{"formula": "ordered ZnTe0.2Se0.8", "sg": "I-4m2", "case": "temperature: 600, bands: hse06, doping: 19", "xc": "Boltzmann transport at a constant relaxation time (r²SCAN's bands fitted to HSE06's, with spin-orbit coupling)", "thermopower at n = 10¹⁹ cm⁻³ and T = 600 K within the constant scattering time approximation [μV K⁻¹]": -148, "electron inertial (conductivity) effective mass at 600 K for n = 10¹⁹ cm⁻³ [m_e]": 0.16, "electron Fermi-surface complexity factor (carrier density 10¹⁹ cm⁻³, T = 600 K)": 0.8, "power factor S²σ at optimal electron doping at 600 K for a relaxation time of 10 fs [μW/(cm K²)]": 3.9, "peak thermoelectric power factor (PF) for electrons along the most favorable axis at 600 K with a constant relaxation time of 10 fs [μW/(cm K²)]": 4.0, "n-type PF_best/PF_worst at 600 K and the optimal doping for the best axis": 1.0}
{"formula": "B1 LaAs", "xc": "r2SCAN", "crystal density [g cm⁻³]": 5.95}
{"formula": "O7 Pb2 V2", "sg": "P-1", "xc": "r²SCAN+rVV10", "heat of formation [eV atom⁻¹]": -2.20, "experimental value": "O7 Pb2 V2 (P21/c): formation enthalpy -2133 kJ/mol (298 K)"}
{"formula": "Li1 Pd1 Tl2", "sg": "Fm-3m", "xc": "linear response in PBEsol, with spin-orbit coupling", "electron-phonon coupling constant λ including spin-orbit coupling": 0.62}
{"formula": "Ca1 Li2 Si3", "sg": "Cmcm", "xc": "PBEsol", "heat of formation [eV atom⁻¹]": -0.32}
{"formula": "H3 Ru1 Ti1", "sg": "Cmcm", "xc": "r2SCAN", "heat of formation [eV atom⁻¹]": -0.29}
{"formula": "Bi1 Br3", "sg": "R-3", "xc": "HSE06", "computed band gap Eg [eV]": 3.55}
{"formula": "Na1 O4 Tc1", "sg": "P4/nbm", "xc": "r2SCAN", "electronic dielectric constant": 2.63, "minimum optical vibrational frequency [cm⁻¹]": -99, "highest zone-centre phonon wavenumber with the longitudinal-optical (LO) correction [cm⁻¹]": 963}
{"formula": "Cl1 H1", "sg": "P2_13", "xc": "r²SCAN+D4", "main component Vzz of the chlorine EFG tensor [10²¹ V/m²]": 30.57, "asymmetry parameter of the electric field gradient at the chlorine site": 0.00, "³⁵Cl NQR frequency [MHz]": 30.20, "CQ(³⁵Cl) [MHz]": 60.40}
{"formula": "ordered Rb0.5K0.5IO3", "sg": "R3", "xc": "HSE06", "computed band gap Eg [eV]": 4.06}
{"formula": "Pt1 Sb1 Sr1", "sg": "P-6m2", "xc": "r²SCAN+rVV10", "heat of formation [eV atom⁻¹]": -1.06}
{"formula": "Ac1 I1 O1", "sg": "P4/nmm", "xc": "r²SCAN+rVV10", "static relative permittivity": 11.0}